DFT results

[PET-OMat-S (machine-learned potential)] Fe₂NiB (Pnma, No. 62), +3% [001]/[100] shear strain: elastic strain energy = 2.625 meV/atom, shear stress σ_s = 2.890 GPa
[MACE-MPA-0 (machine-learned potential)] La₂Mo₄O₁₅ (P2₁/c, No. 14), biaxial ε_∥ = +1%, (001) plane: elastic strain energy = 0.624 meV/atom, average in-plane stress (tensile positive) = 0.626 GPa
[PBEsol] ordered Rb₁.₅K₀.₅CaPb (Pm, No. 6), biaxial ε_∥ = +1.5%, (100) plane: elastic strain energy = 0.928 meV/atom, average in-plane stress (tensile positive) = 0.226 GPa
[r2SCAN+D3(BJ)] COSe (R3m, No. 160), biaxial ε_∥ = +4.5%, (10-10) plane: elastic strain energy = 4.400 meV/atom, average in-plane stress (tensile positive) = 0.560 GPa
[PET-OMat-S (machine-learned potential)] ordered Mg₀.₅Zn₀.₅MoN₂ (P-3m1, No. 164), uniaxial strain ∥ [0001]: -3.6%: elastic strain energy = 23.31 meV/atom, uniaxial stress (+ tensile, − compressive) = -21.23 GPa
[LDA] Ni₅Cu (P-6m2, No. 187), biaxial ε_∥ = +0.75%, (0001) plane: elastic strain energy = 1.824 meV/atom, average in-plane stress (tensile positive) = 3.257 GPa
[LDA] CdI2-type SiS₂, +6.75% [0001]/[1-100] shear strain: elastic strain energy = 2.372 meV/atom, shear stress σ_s = 0.542 GPa
[WC] chalcopyrite AgAlSe₂ (I-42d, No. 122), uniaxial strain ∥ [110]: -0.8%: elastic strain energy = 0.256 meV/atom, uniaxial stress (+ tensile, − compressive) = -0.416 GPa